{"compound": "tetragonal TiCoIr₂", "space_group": "#123", "method": "DFT (r2SCAN)", "mean Co spin moment together with the spin it induces in its surroundings [Bohr magnetons]": 1.31}
{"compound": "tetragonal In₂PoS₄", "space_group": "#87", "method": "r²SCAN+rVV10", "hole effective mass in the ab plane [m0]": 1.9, "hole mass parallel to the c-axis [m0]": 2.0}
{"compound": "monoclinic CuGa₅Te₈", "space_group": "#5", "method": "r²SCAN+rVV10", "elastic tensor component C46 [GPa]": 0.0}
{"compound": "orthorhombic CsRbSe", "space_group": "#62", "method": "r²SCAN+rVV10", "mean Bader charge on cesium atoms [e]": 0.74, "mean Bader charge on rubidium atoms [e]": 0.75, "mean Bader charge on selenium atoms [e]": -1.49}
{"compound": "Ca2MnO4", "space_group": "Cmce", "method": "hybrid DFT (HSE06)", "computed energy gap [eV]": 2.70}
{"compound": "rhombohedral UHSe₂", "space_group": "#160", "method": "hybrid DFT (HSE06)", "computed direct gap E_g^dir [eV]": 1.89}
{"compound": "Na5UO5", "space_group": "C2/m", "method": "r²SCAN+U", "modulus of the U atomic spin moment with SO coupling [Bohr magnetons]": 0.84}
{"compound": "RaLaZnAmO5", "space_group": "Fmmm", "method": "DFT (r2SCAN)", "zinc electric field gradient (V_zz) [×10²¹ V/m²]": -6.03, "Zn-site field-gradient asymmetry parameter": 0.22, "magnitude of e²qQ/h at the Zn site [MHz]": 17.8, "Zn NQR frequency ν_NQR (highest line) [MHz]": 5.29}
{"compound": "orthorhombic Ca₂Pd₂Cu", "space_group": "#43", "method": "DFT (r2SCAN)", "R at λ = 450 nm [%]": 46, "R at λ = 550 nm [%]": 47, "R at λ = 633 nm [%]": 49, "R at λ = 650 nm [%]": 51}
{"compound": "hexagonal EuIn₂", "space_group": "#194", "method": "DFT (r2SCAN)", "Eu 5d PDOS at E_F (states/eV/Eu atom)": 0.15, "Eu 4f PDOS at E_F (states/eV/Eu atom)": 0.15, "In 5s PDOS at E_F (states/eV/In atom)": 0.006, "In 5p PDOS at E_F (states/eV/In atom)": 0.068}
{"compound": "SrMn3Br8", "space_group": "R-3m", "method": "r²SCAN+U+rVV10", "DOS effective mass m_d* of the conduction band [m0]": 4.3, "N_c at 300 K [cm^-3]": 2.3e+20, "energy offset of the next same-spin conduction band [eV]": 0.00, "effective mass of a hole (m*_h) [m0]": 3.8, "DOS effective mass m*_DOS (holes) [m0]": 8.6, "effective density of states at the valence band edge at 300 K [cm^-3]": 6.3e+20}
{"compound": "monoclinic Ni₆OF₁₁", "space_group": "#8", "method": "r²SCAN+U", "largest sphere-integrated spin magnetisation [Bohr magnetons]": 1.79}